Calculated properties

At the r2SCAN level, the CaLaScHfO6 (001) surface (Pc) shows a surface energy of 1.40 J m⁻².